The As<sub>Se</sub> defect in Al<sub>3</sub>CuAs<sub>2</sub>Se<sub>2</sub> in P-4m2, #115 (optimal growth conditions for forming the defect) was studied in r2SCAN with HSE06 band edges, where its midgap formation energy equals 0.51 eV.

Within r2SCAN+rVV10 with HSE06 band edges, the N<sub>O</sub> defect in Ba<sub>2</sub>OSe in Pmn2<sub>1</sub>, #31 (optimal growth conditions for forming the defect) (remark: further charges may be stable) is found to have a midgap formation energy of 1.10 eV.